Computed values

HSE run on Ba2ZrGeO6 (R-3m) finished: computed bandgap = 5.03 eV
GGA-PBE run on orthorhombic YPd2Ga (Pnma) finished: magnetic moment per atom = 0.00 μB per atom
r²SCAN run on orthorhombic KTl (Cmce) finished: volumetric mass density = 5.04 g/cm³, ΔE vs. competing phases = -16 meV atom⁻¹, cohesive energy = 1.65 eV atom⁻¹
GGA-PBE run on tetragonal MnTiO4 (I4_1md) finished: site magnetic moment (max.) = 2.30 Bohr magnetons, Js = 0.00 T, energetic preference for ferromagnetism over the lowest-lying alternative ordering = -25 meV per magnetic atom
r²SCAN run on orthorhombic Mg2TcO4 (Imm2) finished: volumetric mass density = 4.59 g/cm³, ΔE vs. competing phases = -6 meV atom⁻¹, cohesive energy = 5.43 eV atom⁻¹
HSE run on MgIn2Te4 (I-42m) finished: computed minimum direct band gap = 1.22 eV
HSE run on monoclinic NaBeAlP2 (P2_1/m) finished: computed bandgap = 2.09 eV
GGA-PBE run on hexagonal Fe3GaGe2 (P6/mmm) finished: computed bandgap = 0.00 eV